First-principles data

Within r2SCAN+U and HSE06, CoCaTeO₆ in C2, monoclinic is found to have an elastic modulus c11 of 275 GPa, an elastic modulus c12 of 107 GPa, an elastic modulus c13 of 64.0 GPa, an elastic modulus c22 of 269 GPa, an elastic modulus c23 of 62.0 GPa and an elastic modulus c33 of 134 GPa.